Calculated properties

Calculations on SnTi3Se6Te2 (#156) (pressure: 4.5 GPa) with rev-vdW-DF2 yield a volume of 22 Å³/atom.